First-principles data

HfFeGe [P63/mmc] by MACE-MPA-0 (machine-learned potential) -> G$_{H}$ 40.34 GPa, E$_{VRH}$ 109.6 GPa, C$_{11}$ 224.0 GPa, C$_{12}$ 147.4 GPa, C$_{13}$ 81.91 GPa, C$_{33}$ 148.2 GPa
Y$_{6}$FeAs$_{2}$ [P-62m, hexagonal] by DFT (PBEsol) -> G$_{H}$ 35.81 GPa, E$_{VRH}$ 90.67 GPa, C$_{11}$ 107.3 GPa, C$_{12}$ 53.16 GPa, C$_{13}$ 41.42 GPa, C$_{33}$ 97.00 GPa